| Crystal | Symmetry | Case | Functional | Theoretical bandgap [eV] |
|---|---|---|---|---|
| tetragonal Ti₄CN | I4̄m2 | -0.5% biaxial strain parallel to (001) | rSCAN | 0.00 |